Calculated properties

Al3Ga5P8 [Cm, monoclinic], N_{P} defect (site 4 of 8), site fraction 1/16 | DFT (PBEsol) | theoretical max. energy gap near EF 0.523 eV | theoretical HOMO-LUMO gap 0.523 eV
MgSc3In [Cmcm], (001) surface, 4.6 Å film | PET-OMat-S (machine-learned potential) | surface energy γ 1.02 J/m2
Ti3Si5C8 [Pm], neutral Ti vacancy (site 1 of 3), 32-atom cell | hybrid DFT (HSE06) | theoretical max. energy gap near EF 0.811 eV | theoretical HOMO-LUMO gap 0.811 eV
HfSe3 (hafnium triselenide) [P21/m, monoclinic], 2D slab, 2L | HSE06+D3 | theoretical min. direct gap 1.361 eV
Al2PbSrO6 [Fm-3m, cubic] | MACE-MPA-0 (machine-learned potential) (remark: doubtful: the cell and its end members may not have kept one structure) | mixing enthalpy with respect to Pm-3m SrAlO3 and Pm-3m PbAlO3 -14.61 meV atom⁻¹
PtPdTa8 [P-1, triclinic] | SOGGA | mean density of states in a window of roughly ±0.4 eV centred on EF 0.805 states/eV per atom | mixing enthalpy with respect to I4/m Ta4Pt and I4/m Ta4Pd -1.770 meV atom⁻¹
SnGeSeTe [R3m, rhombohedral], (010) surface, film 6.3 angstroms in thickness | HISS | theoretical E_gap 0.67 eV
MnCrMg6O8 [P4/mmm, tetragonal], neutral V_{O} defect (next to 4 Mg and 2 Mn), 32-atom cell, μi = μi(pure element) | DFT (LDA) (remark: doubtful: it includes the strain energy of another functional's geometry) | defect formation energy 3.04 eV
Ru2PtNi [R3m] | DFT (PBEsol) | formation energy per atom 0.05 eV per atom
InSb3S6 [P21/m, monoclinic], 2D slab, 1 monolayer | DFT (LDA) (remark: doubtful: it includes the strain energy of another functional's geometry) | formation energy per atom -0.26 eV per atom
Zn4Cd3S7 [Cm, monoclinic] | hybrid DFT (HSE06) | theoretical max. energy gap near EF 2.637 eV | theoretical HOMO-LUMO gap 2.637 eV
Zr5P2S4 [R-3m], As substituting for P, 1 in 6 | r²SCAN+D3(BJ) | unit cell dimension a 3.622 Å | c lattice constant 56.13 Å | avg. dopant–NN distance (6 neighbors) 2.665 Å | change in average atomic volume 0.728 %
Zn2Au3Pd3Ca8 [Fmm2, orthorhombic] | r²SCAN+rVV10 | formation energy per atom -0.63 eV per atom
In3Hf5 [P4/mmm, tetragonal] | MACE-MPA-0 (machine-learned potential) | mean atomic volume 22.2 A^3/atom
V3Ta4 [P6/mmm, hexagonal], neutral Ta_{V} defect, 28 atoms per supercell | DFT (r2SCAN) (remark: doubtful: the result may have an error that comes from the set-up or the analysis) | avg. 1NN radial relaxation around the defect (+ outward, − inward) 0.063 Å
WMo2Se4Te2, Bi substituting for Se (site 2 of 4) in a sheet, 1 in 12 | DFT (PBEsol) | total magnetic moment per cell 1 μB | largest atomic spin magnetic moment 0.197 μB
Y4LaSe5 [R-3m, rhombohedral], neutral Se_{i} defect, 30 atoms per supercell | DFT (LDA) | mean density of states in a window of roughly ±0.4 eV centred on EF 0.440 states/eV per atom
Ta2W9Mo, (10-10) film, about 8 Å thick ({211} on the underlying cubic axes), with Nb for the outermost W | HSE12s | vacuum work function 3.63 eV
Sr2Ag3AlSn4 [C222], Eu substituting for Sr, 1 in 6 | DFT (r2SCAN) (remark: doubtful: it includes the strain energy of another functional's geometry) | ΔE_sub 0.02 eV
Ag3Pd4 [Immm, orthorhombic] | hybrid DFT (HSE06) | mean atomic volume 16.0 A^3/atom
CuRu4Zr5 [P4/mmm, tetragonal], (101) surface, film 12.6 angstroms in thickness | DFT (r2SCAN) | vacuum work function 3.70 eV
SnGe2Te6 [C2/c, monoclinic], (110) surface, film 8.7 angstroms in thickness | DFT (LDA) | theoretical E_gap 0.00 eV
tetragonal Nb4N3 | optB88-vdW | mean density of states in a window of roughly ±0.4 eV centred on EF 0.409 states/eV per atom
Sc3Y2LaO9 [P1, triclinic], Hf_{Y} defect (site 1 of 2), site fraction 1/4 | AM05 | theoretical max. energy gap near EF 3.139 eV | theoretical HOMO-LUMO gap 0.000 eV
In2Ga2Al2P3Sb2As [P1] | PBE0 | theoretical E_gap 1.14 eV
V4Ta3HfC8 [Pm, monoclinic], neutral Hf_{Ta} defect (site 1 of 3), 32 atoms per supercell | DFT (r2SCAN) | avg. 1NN radial relaxation around the defect (+ outward, − inward) 0.038 Å | maximum displacement of a host atom from its unrelaxed position 0.046 Å
RuFe5Ti3Si2Ge [Cm, monoclinic] | DFT (PBEsol) | theoretical E_gap 0.20 eV
AuCo2V2 [P4/mbm, tetragonal], neutral Va_{Au} defect, 30-atom cell, μi = μi(pure element) | hybrid DFT (HSE06) (remark: doubtful: it includes the strain energy of another functional's geometry) | defect formation energy 2.07 eV
Mg3VRh4 [P4/mmm], (110) surface, 4.3 Å film | PBEsol+SOC | vacuum work function 3.94 eV
W4TaS8Se2 [Cm, monoclinic], 2D slab, 1 monolayer | HSE06+D3(BJ) | theoretical E_gap 0.00 eV
AlRu2Si [P4/mmm, tetragonal] | PET-OMAD-S (machine-learned potential) | bulk elastic modulus 221 GPa
TiHfGe4 [Amm2, orthorhombic], (010) surface, film 5.6 angstroms in thickness | vdW-DF2 | theoretical E_gap 0.00 eV